Computed values

compound; space group; case; theory; remark; specific surface energy [J/m2]
TaIr2; Cmmm; (010) surface, 6.0 Å film; PBEsol; -; 3.42
PtNiCu3 (010); Imm2; 7.0 Å thick layer; EAM (force field); -; 1.97
TaPd3 (100); Pmmn; 4.5 Å thick layer; rev-vdW-DF2; doubtful: it includes the strain energy of another functional's geometry; 2.08
LaPd4In2 (101); I4/mmm; 13.1 Å thick layer; MACE-MPA-0 (machine-learned potential); -; 0.88
Ba5Ga2Bi5; C2/m; (110) surface, 4.5 Å film; r2SCAN; -; 0.54
Ti4RhAg (110); P4/mmm; 4.2 Å thick layer; HSE06; doubtful: it includes the strain energy of another functional's geometry; 2.10
Mg3BN3 (110); P4/mmm; 6.5 Å thick layer; PET-OMat-S (machine-learned potential); -; 0.68
ordered Zr0.5Ti0.5As (11-20); P63mc; 9.2 Å thick layer; LDA; doubtful: it includes the strain energy of another functional's geometry; 1.74
Ca2YZn3; P4/mmm; (110) surface, 5.0 Å film; r2SCAN+SOC; doubtful: it includes the strain energy of another functional's geometry; 0.84
La5Ir2Zn5; C2/m; (100) surface, 5.7 Å film; MS-PBEl; doubtful: it includes the strain energy of another functional's geometry; 0.88
YPd5Al2; I4/mmm; (100) surface, 8.2 Å film; HSE06; doubtful: it includes the strain energy of another functional's geometry; 1.57
Ni2Sn3 (10-11); R-3c; 10.5 Å thick layer; LDA; -; 1.20
Ti4Nb4Rh (100); I4/mmm; 9.6 Å thick layer; SG4; doubtful: it includes the strain energy of another functional's geometry; 2.18
GeS (11-20); R3m; 9.4 Å thick layer; PBEsol; -; 0.36
CoTeO3 (001); Pnma; 10.5 Å thick layer; PBEsol; not the ground state; 0.63
Nb2CN (11-20); P-6m2; 7.5 Å thick layer; PBEsol; -; 3.31